Computed values

When MgInGa6 [Pmm2] is calculated with DFT (r2SCAN), the energy of formation is 0.0 eV/atom.

When tetragonal HfMg2Sc5 [I4/mmm] is calculated with DFT (r2SCAN), the resistivity times mean free path along worst axis is 43.7 ×10⁻¹⁶ Ω m².

When ScRhGa2 [Cmcm] is calculated with DFT (r2SCAN), the elastic constant (C11) is 206 GPa, the elastic constant (C12) is 91.1 GPa, the elastic constant (C13) is 113 GPa, the elastic constant (C22) is 188 GPa, the elastic constant (C23) is 97.3 GPa and the elastic constant (C33) is 141 GPa.

When orthorhombic Ga4Zn4Mg3 [Immm] is calculated with DFT (r2SCAN), the interband ε2 (3 eV) is 17 and the interband ε2 (5 eV) is 2.9.

When tetragonal AuRh2Y [P4/mmm] is calculated with DFT (r2SCAN), the resistivity times mean free path along worst axis is 11.6 ×10⁻¹⁶ Ω m² and the spin polarisation of current is -13 %.

We ran r2SCAN+U shifted to the HSE06 gap on hexagonal ScFeO3 and found that its refractive index at 589 nm (across c) is 2.22 and its refractive index at 589 nm (along c) is 2.25.

When Mg8Ag2Ga [Immm] is calculated with DFT (r2SCAN), the states at the Fermi level is 0.28 per eV per atom.

We ran r2SCAN+rVV10 on CH2O2·HF [Pnma] and found that its calculated band gap is 6.1 eV.

We ran r2SCAN+rVV10 shifted to the HSE06 gap on triclinic C14H38N4NiO10 [P-1] and found that its refractive index at 589 nm (perpendicular to the bc plane) is 1.53, its refractive index at 589 nm (nearly perpendicular to the ac plane) is 1.61 and its refractive index at 589 nm (at 4° from c) is 1.66.

When trigonal ReKCsF6 [P-31c] is calculated with r2SCAN shifted to the HSE06 gap, the refractive index at 589 nm (across c) is 1.44 and the refractive index at 589 nm (along c) is 1.43.

We ran DFT (r2SCAN) on orthorhombic BaLi2PH [Cmcm] and found that its quadrupole coupling size (Ba) is 89.3 MHz, its highest NQR line (Ba) is 47.4 MHz, its field gradient Vzz (P) is 2.26 ×10²¹ V/m², its field gradient's asymmetry (P) is 0.33, its field gradient Vzz (H) is 0.108 ×10²¹ V/m² and its field gradient's asymmetry (H) is 0.50.

We ran DFT (r2SCAN) on rhombohedral Co8TiZr3 [R3m] and found that its field gradient Vzz (Ti) is -0.45 ×10²¹ V/m², its field gradient's asymmetry (Ti) is 0.00, its quadrupole coupling size (Ti) is 2.70 MHz and its highest NQR line (Ti) is 0.579 MHz.